DFT results

non-polar orthorhombic (Pbcn) HfO2 with Y on 6.25% of the cation sites and V on 6.25% of the cation sites (stress-free, one quasi-random Hf28Y2V2O64 cell) was studied in DFT-PBEsol (remark: not checked against measurements), where its total energy difference with respect to the polar Pca2_1 polymorph equals 35.1 meV per formula unit.

Within HSE06-D3(BJ)//r2SCAN+rVV10, the reaction Ti* + 4 F* + 4 HNMe2(g) → Ti vacancy + Ti(NMe2)4(g) + 4 HF(g) at a top Ti atom (originally bonded to 4 O and 2 F) on anatase TiO<sub>2</sub>(101) fluorinated to 10.3 F per nm² (surface unit cell of 1.16 nm²) (remark: r2SCAN+rVV10 missed its lab check on which materials etch) is found to have a total reaction energy per atom removed of 7.48 eV.

Within HSE06 ΔSCF on r2SCAN+rVV10 geometries, a Ga atom (in CH3Ga; bonded to C, and to 4 O of the surface) of the adsorbed product of the step O-H* + O-GaMe2* → (O)2GaMe* + CH4 (earlier: GaMe3 binds at O-H and loses Me as CH4) on hydroxylated β-Ga<sub>2</sub>O<sub>3</sub>(010) (5.8 terminal OH/nm², 5.8 bridging OH/nm²) (surface coverage 0.73 nm⁻²) (remark: its lab check passed, but had no case like this; the product may have lower forms) is found to have a Ga 2p3/2 binding energy shift relative to the substrate peak of -0.40 eV.

the reaction (CH3)2NNH2* → N(CH3)2* + NH2* on Mo(110) precovered with 1.1 PhMe per nm² (1.75 nm² surface supercell) was studied in harmonic transition-state theory on r2SCAN+rVV10//rev-vdW-DF2 (remark: the same calculation in rev-vdW-DF2 missed its lab check on clean surfaces' barriers; any barrier to entering the layer is left out; may be too fast, as any rise to the separated fragments isn't counted), where its log10 of the probability of reaction per impinging gas molecule at 300 °C, provided the layer does not block it equals 0.0.

Within HSE06 ΔSCF on r2SCAN+rVV10 geometries, a C atom (bonded to 3 H and Si; one of 3 alike) of intact adsorbed SiMe3(OEt) on hydroxylated monoclinic ZrO2(-111), with 4.5 bridging OH per nm² (coverage 0.75 per nm²) (remark: its lab check passed, but had no case like this; a bond of the surface opens) is found to have a C 1s core ionization energy (relative to the vacuum level of the surface with no adsorbate, calibrated using one experimental peak) of 289.58 eV.

A Nb–La defect pair (Nb<sub>Hf</sub>–La<sub>Hf</sub>) in baddeleyite-type hafnium(IV) oxide (charge -1, spin 1/2, about C1 symmetry, nucleus: Nb with 7 O at 1.97 to 2.27 Å, part of the defect and with the most spin) was studied in r2SCAN on HSE06 geometries (remark: transition-metal guests' couplings missed their lab check; the orbital term is left out, and may be large; in a test radical the isotropic part was over 25% off the all-electron value), where its anisotropic hyperfine constant b of ⁹³Nb (A∥ = a + 2b) equals -89.1 MHz.

The band of the Zn-O stretch of O bonded to Hf and Zn (mixed with the bend of OH bonded to Hf and Si; the lower in wavenumber of 2 such; one mode per cell) at the reacting site after the step Hf-O-H* + ZnEt2 → Hf-O-ZnEt* + C2H6 (earlier: HfCl4 binds at O-H and loses Cl as HCl, then H2O replaces the grafted group's Cl with OH, releasing HCl (three times)) on Q³ α-cristobalite SiO<sub>2</sub>(101) surface (4.9 SiOH nm⁻²) (1.6 nm² supercell) was studied in DFT-PBEsol (remark: not checked against measurements; another conformer than in r2SCAN+rVV10; the product may have lower forms; less sure, as it couples to atoms that were held; rough, from few k-points), where its IR intensity per cell summed over both in-plane directions equals 100 km/mol.

Within harmonic transition-state theory on r2SCAN+rVV10//rev-vdW-DF2, the conversion of adsorbed Ir(CH<sub>2</sub>CHCH<sub>2</sub>)(CO)<sub>3</sub> and adsorbed hydrogen into adsorbed Ir(CO)<sub>3</sub> and adsorbed CH<sub>3</sub>CHCH<sub>2</sub> on Ir(100) (remark: the same calculation in rev-vdW-DF2 missed its lab check on barriers; only an estimate, as no saddle converged) is found to have a log10(k<sub>f</sub>/s⁻¹) at 200 °C, per site at unit coverages of 5.8, a log10(k<sub>f</sub>/s⁻¹) at 300 °C, per site at unit coverages of 7.0, a log10(k<sub>f</sub>/s⁻¹) at 400 °C, per site at unit coverages of 7.9 and a log10(k<sub>rev</sub>/s⁻¹) at 300 °C, per site at unit coverages of 8.1.

aqueous-phase scission of the silicon–oxygen bond in Si(OH)<sub>2</sub>F-OSiH<sub>3</sub> (a molecular model for SiO<sub>2</sub>) by H<sub>3</sub>PO<sub>4</sub> (etchant at 1 mol/L, no additional explicit waters, associative path) was studied in ωB97M-V/SMD//B3LYP-D4 (remark: this method missed its lab check), where its Gibbs free energy of activation ΔG‡ at 25 °C for the greatest climb from the reactants or any previously reached minimum equals 59.8 kJ mol⁻¹, its per-bond log10 TST rate (rate in s⁻¹) for 1 M etchant at T = 25 °C equals 2.3 and its log10 of the bimolecular Eyring rate constant per bond (L mol⁻¹ s⁻¹, 25 °C, dilute limit) equals 2.3.

Within harmonic transition-state theory on r2SCAN+rVV10//rev-vdW-DF2, F elimination from adsorbed SiF<sub>4</sub> to adsorbed SiF<sub>3</sub> on Si-terminated IrSi(011) (lattice axes b < a < c) carrying 15.3 preadsorbed Si/nm² (1.57 nm² surface supercell) (remark: the same calculation in rev-vdW-DF2 missed its lab check on clean surfaces' barriers; the surface itself rearranges; the layer is metastable; DFT didn't follow the whole path) is found to have a log10 of the forward rate constant in s⁻¹ at 200 °C of 4.5, a log10 of the forward rate constant in s⁻¹ at 300 °C of 5.7, a log10 of the forward rate constant in s⁻¹ at 400 °C of 6.6, a log10(k<sub>rev</sub>/s⁻¹) at 300 °C, per site at unit coverages of -5.2 and a common logarithm of the reaction probability per molecule striking the surface from the gas at 300 °C of -6.9.

Within r2SCAN+rVV10, the reaction SnH3* → SnH2* + H* (decomposition of an adsorbed fragment; the group's H moves to a surface Si atom that is three or more bonds from its site, and its Sn atom bonds to a surface Si atom that is two bonds from its site) at the two atoms of one dimer (Si-SnH3 and Si-H) on otherwise clean Si(001)-2×1 (2.36 nm² cell) is found to have a ZPVE correction to the activation barrier of -0.02 eV.

Within RPBE//rev-vdW-DF2, the reaction Mo((CH3)3CN)2(N(CH3)2)2* → Mo((CH3)3CN)2(N(CH3)2)* + N(CH3)2* on Si-terminated tetragonal MoSi2(112) precovered with 2.4 N(CH3)2 per nm² (1.65 nm² surface supercell) (remark: the surface itself rearranges; the layer rearranges into a higher form than its reference, and a lower one may exist; the reactant is unbound in this method, so this means little) is found to have an E<sub>TS</sub> − E<sub>IS</sub>, with the adsorbed reactant as initial state of 1.21 eV.